DFT results

Crystal, Symmetry, System, Functional, Curie temperature from linear-response exchange parameters [K], measured
RbFePdF6, P4/nmm, -, "r2SCAN linear response, Monte Carlo", 542, -
Sr2FeO4, I4/mmm, transition: Curie, "PBE+U linear response, Monte Carlo", 284, -
HfMnSb2, P-3m1, transition: Curie, "r2SCAN linear response, Monte Carlo", 354, -
Co9H, I4/mmm, transition: Curie, "PBE linear response, Monte Carlo", 1379, -
Fe3O4, I4_1/amd, transition: Curie, "PBE+U linear response, Monte Carlo", 277, "Fe3O4 (magnetite, Fd-3m): Curie temperature = 585 °C, or 858 K (approximate)"
Fe4BeB, P4/mcc, transition: Curie, "PBE linear response, Monte Carlo", 944, -
FeCo3, Immm, transition: Curie, "r2SCAN linear response, Monte Carlo", 2262, -
D019 Co3Pt, P63/mmc, transition: Curie, "PBE linear response, Monte Carlo", 1355, "Curie temperature = 727 °C, or 1000 K (hexagonal)"